First-principles data

Within PBE+D3(BJ), a 2D sheet of 3R-TaS2 (1-layer slab) is found to have an electronic density of states near the Fermi level (within about 0.2 eV) of 0.743 states/eV per atom. Within HSE06@PBE, a 2D sheet of Si3H is found to have a theoretical max. energy gap near E_F of 1.492 eV and a theoretical highest occupied to lowest unoccupied eigenvalue gap of 1.492 eV.